DFT results

| compound | space group | system | method | remark | magnetization M [μB/atom] |
|---|---|---|---|---|---|
| CoPt₂Ni₅ | #139 | +1.5% uniaxial strain along [001] | r²SCAN | - | 0.77 |
| Lu₃IrCo₂ | #164 | on the lattice of Sc3IrCo2 | GGA-PBEsol | - | 0.05 |
| Fe₇Pt₂Pd₅ | #123 | on the lattice of Fe7Pt2Ni5 | r²SCAN | - | 1.65 |
| MgMnIrPt | #216 | - | r2SCAN+rVV10 | not the ground state | 1.10 |
| Y₃MnO | #127 | - | GGA-PBEsol | - | 0.52 |
| KNp₂Te₆ | #71 | - | WC | doubtful: the k-mesh, or the interpolation on it, may be too coarse | 0.69 |
| NbCo₃Si₂ | #123 | on the lattice of NbCo3Al2 | WC | - | 0.17 |
| CoNiCl₆ | #162 | +3% uniaxial strain along [0001], other dimensions held | LDA | - | 0.13 |
| WTi₃O₈ | #71 | +1.2% biaxial strain in the (001) plane | r²SCAN | - | 0.17 |
| Mn₃Ir₄Ga | #47 | - | HSE | - | 1.43 |
| Cr2Ni2AgAu3 | Fmmm | on the lattice of Cr2Pd2AgAu3 | rVV10 | - | 1.04 |
| ScCr₂Ge₂ | #139 | -1% biaxial strain in the (001) plane | r²SCAN | - | 0.00 |
| LaMn₂Si₂C | #123 | spins ferromagnetic | r²SCAN | - | 0.81 |
| Ag₂NiGeSe₄ | #82 | spins ferromagnetic | HSE | - | 0.25 |
| CoNi7 | P-6m2 | - | LDA | - | 0.74 |
| CrFBr2 | Immm | on the lattice of CrFCl2 | LDA | - | 0.75 |
| VSn2PtSe8 | P3m1 | +1.6% uniaxial strain along [0001], other dimensions held | HSEsol | - | 0.09 |
| Fe₅Pt₄Ni | #47 | +1.2% biaxial strain in the (001) plane | GGA-PBEsol | - | 1.62 |
| GdAgOSe | P4/nmm | +3% biaxial strain in the (001) plane | HSE | - | 1.75 |
| Sc8Ru2ZnHg | I4/mmm | - | r²SCAN | - | 0.18 |
| PuPd₂Si₂ | #139 | - | r2SCAN+SOC | - | 0.00 |
| CuCr₄AlSe₈ | #216 | -1% uniaxial strain along [110] | LDA | - | 0.85 |
| BiGa2FeO6 | R3 | - | PBEsol+U | not the ground state | 0.50 |
| MgMnIn4Se8 | R3m | - | LDA | not the ground state | 0.34 |